Calculated properties

* orthorhombic Zr4PN2 [Cmcm], substitutional O on the N site (ON), 1 in 8: r²SCAN substitution energy -1.44 eV
* LaFeIrSi2 [I-4m2], (100) surface, 10.2 Å film: HSE06 calculated band gap 0.00 eV